First-principles data

According to RPBE//r2SCAN+rVV10, the reaction O-H* + SiH(NMe2)3 → O-SiH(NMe2)2* + HNMe2 (first ligand exchange) on monoclinic HfO₂(-111) hydroxylated to 2.3 terminal OH/nm² and 2.3 bridging OH/nm² (1.31 nm² cell) (remark: r2SCAN+rVV10 missed its lab check on barriers; a higher saddle may lie on the way; includes a rearrangement after desorption) has an overall barrier (largest rise from any state to a later one, desorption included) of 1.98 eV. According to r2SCAN+rVV10 on rescaled rev-vdW-DF2 geometries, inward diffusion of O at the Si/Ti-terminated Ti5Si3(0001) surface (the most weakly bound atom of an adsorbed layer of 10.4 O atoms/nm² (5 per cell), with the others left on the surface, from its most stable site up to 2.15 Å deep to that 2.15 to 4.3 Å deep) (remark: not checked against measurements; the slab may have a lower magnetic state) has an overall barrier (without zero-point energy) of 2.46 eV. According to r2SCAN+rVV10, the etch step (*O)3Si(OH) + HF(g) + H2O(g) → (*O)2SiF(OH) + *OH + H2O(g) (HF breaking the Si-O back bond, with H2O as the proton's relay) on amorphous SiO2 with 4.1 OH per nm² (at a site where one Si atom starts bonded to O at 1.60, O at 1.63, O at 1.64, O at 1.64 Å, 1.45 nm² cell) (remark: this method missed its lab check on barriers; a better way to the gas may need less; a higher saddle may lie on the way; one patch of a glass that a learned potential made; one site of one small amorphous model; the surface is metastable, as it has a lower form) has an overall barrier (largest rise from any state to a later one, desorption included) of 1.46 eV.